formula; case; functional; remark; segregation energy relative to a substitutional site in bulk Ru (negative = favorable segregation) [eV]
Si at the (11-23)[1-100] symmetric tilt grain boundary in hcp Ru; substituting for Ru 1.7 Å from the boundary plane, one solute atom per 0.83 nm²; DFT (r2SCAN); this method missed its lab check; -0.85